Computed values

Calculations on BaPdGe3 (space group I4mm) (-3% uniaxial strain along [110], other dimensions held) with r2SCAN yield a mean nearest-neighbour distance of 2.697 Å, a d_min(Ge–first shell) of 2.523 Å and a longest Ge–X distance (X = first-shell neighbor) of 2.698 Å.

With r2SCAN, we obtain for rhombohedral LaGaO3 (space group R-3c) (+3.6% uniaxial strain along [1-100], other dimensions held) a mean nearest-neighbour distance of 2.077 Å, a d_min(La–first shell) of 2.426 Å and a longest La–X distance (X = first-shell neighbor) of 2.456 Å.

With HSE06, we obtain for CsKPdGe2 (space group P-6m2) ((10-10) in-plane biaxial strain of +2%, no out-of-plane cell relaxation) a mean nearest-neighbour distance of 2.805 Å, a d_min(Cs–first shell) of 3.493 Å and a longest Cs–X distance (X = first-shell neighbor) of 3.519 Å.

Calculations on wurtzite boron phosphide (+1.6% axial strain along [11-20] at fixed cross-section) with r2SCAN yield a mean nearest-neighbour distance of 1.961 Å, a d_min(B–first shell) of 1.961 Å and a longest B–X distance (X = first-shell neighbor) of 1.982 Å.

With r2SCAN, we obtain for MgNi3S4 (space group P-43m) (on the lattice of MnNi3S4) a mean nearest-neighbour distance of 2.261 Å and a ⟨d_NN⟩ (Mg site, 4-fold coordination) of 2.326 Å.

Calculations on LaSc2In3 (space group P4/mmm) (same cell size and shape as LaY2In3) with PBEsol yield a mean nearest-neighbour distance of 3.215 Å and a ⟨d_NN⟩ (Sc site, 8-fold coordination) of 3.160 Å.

Calculations on ScZrNi4Ga2 (space group P-6m2) (same cell size and shape as LaZrNi4Ga2) with r2SCAN yield a mean nearest-neighbour distance of 2.557 Å and a ⟨d_NN⟩ (Sc site, 8-fold coordination) of 2.892 Å.

Calculations on Cu2GaAlSe4 (space group I-4) ([110]–[001] shear strain: +1.8%) with HSE06 yield a mean nearest-neighbour distance of 2.415 Å, a d_min(Se–first shell) of 2.399 Å and a longest Se–X distance (X = first-shell neighbor) of 2.445 Å.